At the rev-vdW-DF2 level, a 4-atom Ni cluster on bare rutile TiO2(110) (lowest form found, unreacted with the surface) (remark: the same calculation in r2SCAN+rVV10 missed its lab check; depends on the slab's thickness) shows an energy gain per atom on clustering of isolated adatoms (positive if clustering is favorable) of 0.50 eV, a detachment energy of one atom to an isolated adatom of 0.91 eV, a formation energy per atom with respect to bulk metal of 1.63 eV and a dissociation energy into adsorbed 2-atom and 2-atom clusters of 1.39 eV.

At the DFT (PBEsol) level, a 2-atom In cluster on bare β-Si3N4(0001) (lowest form found, unreacted with the surface) (remark: the same calculation in r2SCAN+rVV10 missed its lab check; the surface is metastable, as it has a lower form) shows an energy gain per atom on clustering of isolated adatoms (positive if clustering is favorable) of 0.43 eV, a detachment energy of one atom to an isolated adatom of 0.85 eV and a per-atom atomization energy of the supported cluster, to free atoms and the bare surface of 3.39 eV.

According to rev-vdW-DF2, an adsorbed 5-atom W cluster on the clean hexagonal La2O3 (0001) facet (most stable structure located, not reacted with the substrate) (remark: the same calculation in r2SCAN+rVV10 missed its lab check) has an energy gain per atom on clustering of isolated adatoms (positive if clustering is favorable) of 2.89 eV, a detachment energy of one atom to an isolated adatom of 4.02 eV, a formation energy per atom with respect to bulk metal of 2.96 eV, a per-atom atomization energy of the supported cluster, to free atoms and the bare surface of 5.77 eV and a dissociation energy into adsorbed 3-atom and 2-atom clusters of 4.57 eV.

According to rev-vdW-DF2, a cluster of 3 Ir atoms on the 2×1-reconstructed Si(100) surface with one H adsorbed on each dimer atom (lowest-energy motif found, surface reactions not excluded) (remark: the same calculation in r2SCAN+rVV10 missed its lab check; an atom lies within the surface; may include a change of the surface itself; it reacts with the surface, and a lower structure may well be missing) has an energy gain per atom on clustering of isolated adatoms (positive if clustering is favorable) of 0.79 eV.

At the rev-vdW-DF2 level, Fe3 cluster adsorbed on clean GaAs(110) (most stable structure located, not reacted with the substrate) (remark: the same calculation in r2SCAN+rVV10 missed its lab check; an atom lies within the surface; rests on an intact structure that is metastable against reacting with the surface) shows an energy gain per atom on clustering of isolated adatoms (positive if clustering is favorable) of 0.46 eV, a detachment energy of one atom to an isolated adatom of 0.63 eV, a formation energy per atom with respect to bulk metal of 1.67 eV and a per-atom atomization energy of the supported cluster, to free atoms and the bare surface of 3.36 eV.

At the DFT (PBEsol) level, a 2-atom Ta cluster on bare TaC(100) (lowest form found, unreacted with the surface) (remark: the same calculation in r2SCAN+rVV10 missed its lab check; the intact adatom is only metastable) shows an energy gain per atom on clustering of isolated adatoms (positive if clustering is favorable) of 1.09 eV and a detachment energy of one atom to an isolated adatom of 2.18 eV.

At the r²SCAN+rVV10 level, a 3-atom Zn cluster on bare NiSi(010), in the setting Pnma, whose b is the shortest axis (lowest form found, including any reaction with the surface) (remark: this method missed its lab check; may include a change of the surface itself; it reacts with the surface, and a lower structure may well be missing; the thin slab distorts; the surface is metastable, as it has a lower form) shows an energy gain per atom on clustering of isolated adatoms (positive if clustering is favorable) of -0.03 eV, a formation energy per atom with respect to bulk metal of -0.36 eV and a per-atom atomization energy of the supported cluster, to free atoms and the bare surface of 2.04 eV.

According to r²SCAN+rVV10, 4-atom Bi nanocluster on adsorbate-free beta-Mo2N(001) (most stable structure located, not reacted with the substrate) (remark: this method missed its lab check; the slab's magnetism may be an artefact) has an energy gain per atom on clustering of isolated adatoms (positive if clustering is favorable) of -0.44 eV, a detachment energy of one atom to an isolated adatom of -0.32 eV, a per-atom atomization energy of the supported cluster, to free atoms and the bare surface of 3.75 eV and a dissociation energy into adsorbed 2-atom and 2-atom clusters of 1.04 eV.

According to DFT (PBEsol), Mg5/Pt(111) (most stable structure located, not reacted with the substrate) (remark: the same calculation in r2SCAN+rVV10 missed its lab check) has an energy gain per atom on clustering of isolated adatoms (positive if clustering is favorable) of -0.26 eV, a detachment energy of one atom to an isolated adatom of -0.39 eV, a formation energy per atom with respect to bulk metal of -1.28 eV, a per-atom atomization energy of the supported cluster, to free atoms and the bare surface of 3.00 eV and a dissociation energy into adsorbed 3-atom and 2-atom clusters of -0.54 eV.

According to RPBE, Bi6 cluster adsorbed on clean ZrN(100) (most stable structure located, not reacted with the substrate) (remark: the same calculation in r2SCAN+rVV10 missed its lab check; the program warned about an electronic state) has an energy gain per atom on clustering of isolated adatoms (positive if clustering is favorable) of 0.12 eV, a detachment energy of one atom to an isolated adatom of 0.04 eV, a per-atom atomization energy of the supported cluster, to free atoms and the bare surface of 2.30 eV, a dissociation energy into adsorbed 4-atom and 2-atom clusters of -0.16 eV and a dissociation energy into adsorbed 3-atom and 3-atom clusters of -0.24 eV.

According to r²SCAN+rVV10, a 2-atom tin cluster adsorbed on θ-TaN(0001) whose next N sites are all filled by NH (most stable structure located, not reacted with the substrate) (remark: this method missed its lab check; the program warned about an electronic state; the slab's magnetism may be an artefact; an idealized termination) has an energy gain per atom on clustering of isolated adatoms (positive if clustering is favorable) of -0.51 eV, a detachment energy of one atom to an isolated adatom of -1.01 eV and a per-atom atomization energy of the supported cluster, to free atoms and the bare surface of 2.33 eV.